DFT results

Q: What does r2SCAN meta-GGA give for RuVO4 (space group I4_1md)?
A: The mass density is 5.93 g/cm³, the energy relative to competing phases is 18 meV atom⁻¹, the energy of cohesion is 5.62 eV atom⁻¹ and the density of states at the Fermi level is 0.38 per eV per atom.

Q: What does a calculation of the electrons' pair interaction (RPA screening on LDA's bands, with Morel-Anderson retardation) give for rock-salt scandium monoselenide (space group Fm-3m)?
A: The μ* (ħω_ph = 25 meV) is 0.11.